Simulation summary

| Compound | Symmetry | System | Theory | Remark | Result | lab value |
|---|---|---|---|---|---|---|
| PtTiNb2S8 | P3m1 | - | r²SCAN+D3(BJ) | - | lowest optical phonon at the zone centre (negative if imaginary) 21.89 cm⁻¹ | - |
| RhPtMo<sub>6</sub> | Pm-3 | - | PBEsol | - | lowest optical phonon at the zone centre (negative if imaginary) 102.8 cm⁻¹ | - |
| SnCaK<sub>2</sub>S<sub>4</sub> | P2/m | - | HSE06 | - | lowest optical phonon at the zone centre (negative if imaginary) 66.61 cm⁻¹ | - |
| CuNi<sub>2</sub>PdSc<sub>4</sub> | R-3m | [0001], [1-100] shear strain component = +3% | r²SCAN | - | lowest optical phonon at the zone centre (negative if imaginary) 70.47 cm⁻¹ | - |
| In<sub>4</sub>N<sub>2</sub>PAs | I-42m | - | PBEsol | metallic, and in good metals electrons carry most of the heat; the lattice part leaves out scattering by electrons, so may be too high | lowest optical phonon at the zone centre (negative if imaginary) 75.48 cm⁻¹; mean lattice thermal conductivity at 300 K 15.45 W/(m K); lattice thermal conductivity across the c axis at 300 K 17.24 W/(m K); lattice thermal conductivity along the c axis at 300 K 11.85 W/(m K); mean lattice thermal conductivity at 300 K with a single isotope of each element 15.47 W/(m K) | - |
| GaNaAs | C2/m | P = 6 GPa | r²SCAN | - | lowest optical phonon at the zone centre (negative if imaginary) 86.52 cm⁻¹ | - |
| Al<sub>2</sub>Ga<sub>4</sub>As<sub>5</sub>Sb | P3m1 | - | PBEsol | - | lowest optical phonon at the zone centre (negative if imaginary) 34.86 cm⁻¹ | - |
| MoTiN | P4/nmm | lattice parameters set to HfMoN values | PET-MAD-S 1.6 (machine-learned potential) | - | lowest optical phonon at the zone centre (negative if imaginary) 137.7 cm⁻¹ | - |
| TiRu2 | Fd-3m | - | SevenNet-0 (machine-learned potential) | - | lowest optical phonon at the zone centre (negative if imaginary) -29.93 cm⁻¹ | - |
| RbNa2P | Fm-3m | - | MACE-MPA-0+D3(BJ) (machine-learned potential) | - | lowest optical phonon at the zone centre (negative if imaginary) 114.8 cm⁻¹ | - |
| cobalt triantimonide skutterudite | - | P = 1 GPa | PBEsol | - | lowest optical phonon at the zone centre (negative if imaginary) 79.07 cm⁻¹; mean lattice thermal conductivity at 300 K 11.84 W/(m K); mean lattice thermal conductivity at 300 K with a single isotope of each element 11.98 W/(m K) | CoSb3 (Im-3) at ambient pressure: thermal conductivity 10.3 W/(m K) (300 K, approximate) |
| Hg7S2Se2Te3 | R3m | - | PBEsol | - | lowest optical phonon at the zone centre (negative if imaginary) 12.03 cm⁻¹ | - |
| Al<sub>2</sub>GaScN<sub>4</sub> | Cmmm | +1% biaxial strain parallel to (100) | PBEsol | - | lowest optical phonon at the zone centre (negative if imaginary) 173.9 cm⁻¹; mean lattice thermal conductivity at 300 K 12.45 W/(m K); mean lattice thermal conductivity at 300 K with a single isotope of each element 12.51 W/(m K) | - |
| Ca3CoC4 | C2/m | +1% biaxial strain in the (100) plane | r²SCAN | - | lowest optical phonon at the zone centre (negative if imaginary) 74.45 cm⁻¹ | - |
| AgIn2AsS2 | I-4m2 | at 1 GPa | r²SCAN | - | lowest optical phonon at the zone centre (negative if imaginary) 34.09 cm⁻¹ | - |
| Pd5Hf | Cmmm | on the lattice of Pd5Zn | r²SCAN | - | lowest optical phonon at the zone centre (negative if imaginary) 119.6 cm⁻¹ | - |
| Ru<sub>4</sub>ZrMg | F-43m | - | PET-OMat-S (machine-learned potential) | - | lowest optical phonon at the zone centre (negative if imaginary) 80.56 cm⁻¹ | - |
| NiIr<sub>5</sub> | P4/mmm | +1% biaxial strain parallel to (110) | SevenNet-0 (machine-learned potential) | - | lowest optical phonon at the zone centre (negative if imaginary) 30.55 cm⁻¹ | - |
| Mg2CdZnO4 | Pmmm | - | r²SCAN+rVV10 | - | lowest optical phonon at the zone centre (negative if imaginary) 128.4 cm⁻¹ | - |
| Ag2InBS4 | I-4 | +3% biaxial strain in the (001) plane, other dimensions held | r²SCAN | - | lowest optical phonon at the zone centre (negative if imaginary) 32.03 cm⁻¹; mean electronic relative permittivity 6.778; long-wavelength refractive index (mean over directions) 2.603 | - |
| ZrSnBr<sub>6</sub> | R-3 | - | r²SCAN | - | lowest optical phonon at the zone centre (negative if imaginary) 25.72 cm⁻¹ | - |
| Y2LiSn | P4/mmm | - | r²SCAN | - | lowest optical phonon at the zone centre (negative if imaginary) 86.88 cm⁻¹ | - |
| IrHfLiGe | F-43m | [001], [110] shear strain component = +4.5% | PBEsol | - | lowest optical phonon at the zone centre (negative if imaginary) 151.0 cm⁻¹; mean electronic relative permittivity 16.97; long-wavelength refractive index (mean over directions) 4.120 | - |
| LaH<sub>2</sub>I | P-3m1 | [11-20], [0001] shear strain component = +1.8% | PET-MAD-S 1.6+D3(BJ) (machine-learned potential) | - | lowest optical phonon at the zone centre (negative if imaginary) 33.79 cm⁻¹ | - |
| ZnCd3Te4 | P3m1 | - | r²SCAN | - | lowest optical phonon at the zone centre (negative if imaginary) 24.62 cm⁻¹ | - |
| GeSbSe<sub>3</sub> | R-3 | uniaxial strain ∥ [1-100]: -0.5% | PET-OMat-S+D3(BJ) (machine-learned potential) | - | lowest optical phonon at the zone centre (negative if imaginary) 35.78 cm⁻¹ | - |
| IrRuSrSe<sub>6</sub> | P312 | - | PET-OMat-S (machine-learned potential) | - | lowest optical phonon at the zone centre (negative if imaginary) -25.52 cm⁻¹ | - |
| YSc2InN4 | P4/mmm | +1% biaxial strain in the (001) plane | r²SCAN | - | lowest optical phonon at the zone centre (negative if imaginary) 75.60 cm⁻¹ | - |
| SbNbO<sub>4</sub> | Cmc2<sub>1</sub> | +1.6% biaxial (001) strain at constant perpendicular cell length | r²SCAN | - | lowest optical phonon at the zone centre (negative if imaginary) 55.65 cm⁻¹ | - |
| PbAg<sub>2</sub>Te<sub>3</sub> | Imm2 | - | r²SCAN | - | lowest optical phonon at the zone centre (negative if imaginary) 21.97 cm⁻¹ | - |
| NbTaCS<sub>2</sub> | C2/m | lattice parameters set to TaNbCSe<sub>2</sub> values | rVV10 | - | lowest optical phonon at the zone centre (negative if imaginary) 89.28 cm⁻¹ | - |
| ZnPb<sub>6</sub>Se<sub>7</sub> | I4/mmm | - | r²SCAN | - | lowest optical phonon at the zone centre (negative if imaginary) -118.7 cm⁻¹ | - |